First-principles data

[r²SCAN] CuIr₂O₆ (No. 65): volume = 10.4 Å³ per atom
[r²SCAN] TaAs2 (C2/m), (20-1) surface: work function = 5.10 eV
[r²SCAN] ZrSnGe (No. 129): volume = 21.4 Å³ per atom
[r²SCAN] Mo₆AlSi (No. 200): shear modulus = 138 GPa, Young's modulus = 351 GPa